Compound & Symmetry & Functional & Result \\
\hline
Cs3InSb2 & #72 & r2SCAN+rVV10 & n(Cs 5p) per atom summed over filled states 6.0; centroid of the occupied Cs 5p PDOS (E_VBM = 0) -9.69 eV; n(In 5s) per atom summed over filled states 1.2; centroid of the occupied In 5s PDOS (E_VBM = 0) -5.14 eV; n(In 5p) per atom summed over filled states 1.9; n(Sb 5s) per atom summed over filled states 1.7 \\
TlTiVCl6 & #15 & r2SCAN+U+rVV10 & average net Bader charge per Tl atom 0.80 e; average net Bader charge per Ti atom 1.93 e; average net Bader charge per V atom 1.46 e; average net Bader charge per Cl atom -0.70 e \\
SrSbSe2F & #129 & r2SCAN+rVV10 & absorptive part of the interband relative permittivity at 0.5 eV 23; absorptive part of the interband relative permittivity at 0.75 eV 25; absorptive part of the interband relative permittivity at 1 eV 35; absorptive part of the interband relative permittivity at 1.25 eV 42; absorptive part of the interband relative permittivity at 1.5 eV 13; absorptive part of the interband relative permittivity at 2 eV 10 \\
MgZr5Zn4 & #123 & DFT-r2SCAN & Drude plasma energy ħΩ_p 1.88 eV; RMS Fermi velocity 3.36 ×10⁵ m/s; λ × ρ_0 48.9 ×10⁻¹⁶ Ω m²; minimum plasma frequency 1.73 eV; ω_p,max 1.95 eV; resistivity scaling figure of merit ρλ for the best axis 45.9 ×10⁻¹⁶ Ω m² \\
VFePd6 & #123 & DFT-r2SCAN & main component V_zz of the EFG tensor at V -1.63 ×10²¹ V/m²; electric field gradient asymmetry η at the vanadium nucleus 0.00; V NQCC (absolute value) 2.05 MHz; highest-frequency V NQR line 0.440 MHz; main component V_zz of the EFG tensor at Fe 0.98 ×10²¹ V/m²; electric field gradient asymmetry η at the iron nucleus 0.00 \\
Y3Mg4S8 & #12 & DFT-r2SCAN & average net Bader charge per Y atom 1.93 e; average net Bader charge per Mg atom 1.71 e; average net Bader charge per S atom -1.58 e \\
Nb2S & #12 & DFT-r2SCAN & resistivity × MFP, worst axis 24.8 ×10⁻¹⁶ Ω m² \\
Ta5Cr4Al & #123 & DFT-r2SCAN & net magnetic moment μ 0.00 μ_B/atom \\